First-principles data

When BaVSi2O7 (suzukiite) is measured, the density is 4 g/cm³.
Q: What does r²SCAN+U give for BaVSi2O7 [I4/m]?
A: The mass density is 4.14 g/cm3 and the formation energy ΔEcp relative to the most competing phases is 10 meV atom⁻¹.

Task: estimate the strained cells' stresses (r²SCAN+rVV10) result for MgGeP2 [I-42d].
Answer: longitudinal elastic constant cl (input to AMSET) 121 GPa

Q: What does r²SCAN give for Al3S4 (aluminum sulfide) [Fd-3m]?
A: The B0 is 91 GPa.

Q: What does r²SCAN with the coupling to phonons give for the Er-Tl compound Er3Tl4 [R-3]?
A: The linear specific heat coefficient at the r2SCAN level is 19.54 mJ/(mol K²).

Task: estimate the Boltzmann equation in r²SCAN result for Ruddlesden-Popper Ba2ZrO4.
Answer: relative coherence contribution to the lattice thermal conductivity at room temperature (r2SCAN) 8.30 %, κph anisotropy ratio (max/min, 300 K, r2SCAN-BTE) 1.34, lattice thermal conductivity along the least conductive direction at room temperature (BTE, r2SCAN) 2.95 W m⁻¹ K⁻¹, mean relative phonon linewidth at room temperature (r2SCAN) 4.5 % and Tr(κL)/3 at room temperature from DFT (r2SCAN) and the Boltzmann transport equation 3.61 W m⁻¹ K⁻¹

Task: estimate the r²SCAN+rVV10 result for ordered In0.75Ga0.25Te [I-42m].
Answer: magnetic moment per atom 0.0 μ_B/atom

Q: What does r²SCAN+U give for LiMnFeF6 (lithium manganese iron fluoride) [P321]?
A: The volume is 12 Å³ per atom.

Q: What does r²SCAN give for omega-RuCu2Al7?
A: The ratio of the second-largest to the largest principal plasma energy is 1, the solar-weighted absorptance of a planar surface is 40 %, the T_vis (daylight, 10 nm thick film) is 15 %, the localized surface plasmon resonance quality factor −ε1/ε2 at 532 nm is 0.00, the optical reflectance for 532 nm light is 59 % and the difference in reflectivity between polarization directions at a wavelength of 532 nm is 6 points.

Q: What does r²SCAN+U give for CuV(PO4)2 [P2_1/m]?
A: The volume is 11 Å³ per atom.

Q: What does r²SCAN+rVV10, from the optical spectrum give for TiTeS [P3m1]?
A: The Drude plasma frequency is 1.68 eV.

Q: What does r²SCAN give for the Co-Ni compound Co5Ni7 [Cmmm]?
A: The magnetic moment per atom is 1.2 μ_B/atom.

Task: estimate the r²SCAN result for a (001)-oriented surface of Cu2InBSe4 [I-42m] (remark: may be polar).
Answer: surface energy 1.1 J m-2

Task: estimate the r²SCAN result for lukkulaisvaaraite (Ag2Pd14Te9).
Answer: energy width of the hyperbolic regime 0.00 eV, minimum principal-axis plasma energy ħω_p,min 1.95 eV and ratio of the second-largest to the largest principal plasma energy 1

Q: What does r²SCAN give for VMoAs2 [Pmc21]?
A: The ΔEf is -0.4 eV/atom.

Task: estimate the r²SCAN+rVV10 result for Ca4Bi6O13 [Amm2].
Answer: ΔEf -2.0 eV/atom

Q: What does r²SCAN+U give for NiTi2(PO4)3 [R-3c]?
A: The B0 is 146 GPa.